Computed values

CH3NCCH adsorbed on Al-terminated RuAl(100)
functional: rev-vdW-DF2
shortest interfacial C–Al bond, adsorbate C to surface Al: 2.10 Å
shortest interfacial C–Ru bond, adsorbate C to surface Ru: 2.15 Å
shortest interfacial N–Al bond, adsorbate N to surface Al: 2.07 Å
carbon–hydrogen bond length in the adsorbate: 1.10 Å
carbon–carbon bond length in the adsorbate: 1.40 Å
max. C-N bond length (adsorbate): 1.47 Å

cyclo[CCCHCHCH] adsorbed on Al-terminated θ-CuAl2(001)
functional: rev-vdW-DF2
remark: the surface itself rearranges
shortest interfacial C–Al bond, adsorbate C to surface Al: 1.94 Å
r_max(C–C), adsorbate-internal bonds: 1.47 Å
carbon–hydrogen bond length in the adsorbate: 1.09 Å

CH3CH(CH2)CH3 on Al/Sc-terminated Al3Sc(111) at an initial Al adatom coverage of 13.8 × 10¹⁴ cm⁻², surface cell area 1.16 nm²
functional: rev-vdW-DF2
shortest interfacial C–Al bond, adsorbate C to surface Al: 2.04 Å
r_max(C–C), adsorbate-internal bonds: 1.54 Å